When a surface Hf atom (bonded to 6 O, and to F of the adsorbate; 2.0 Å below the adsorbate-free surface's top heavy atom) beside reacted HF (split into F (on Hf) and H (on O)) on hydroxylated monoclinic HfO2(-111) surface (2.3 terminal OH/nm², 2.3 bridging OH/nm²) (at a coverage of 0.76/nm²) is calculated with HSE06 ΔSCF on r2SCAN+rVV10 geometries (remark: its lab check passed, but had no case like this; its calibration, in a metal, may not carry over; other products may be lower; less sure for a transition metal in a compound), the EB(Hf 4f7/2) (adsorbate-free surface E_vac = 0, calibrated to one experimental line) is 21.47 eV.